DFT results

Compound & Case & Functional & Remark & Solute segregation energy with respect to the most stable solute site in bulk Ru (negative for attraction) [eV] \\
\hline
O interstitial at the asymmetric 64° (8 -9 1 12)/(3 2 -5 -18) grain boundary in hcp Ru & stability rank 12 (of 159 sites, from the most stable down) by ML interatomic potential, 0.8 solute atoms per nm² of area & GGA-PBEsol & not checked against measurements; the solute changed the boundary's structure & -2.13 \\